Calculated properties

According to PBEsol, Au2In3Sb in R3m (biaxially strained by +2% in the (0001) plane) (remark: doubtful) has an energy relative to the unstrained structure of 5.069 meV/atom.
According to PET-OMat-S+D3(BJ) (machine-learned potential), ceria (CeO2) (+1% (001) biaxial strain, out-of-plane dimension fixed) has an energy relative to the unstrained structure of 3.578 meV/atom and an avg. in-plane stress (+ = tension) of 4.222 GPa.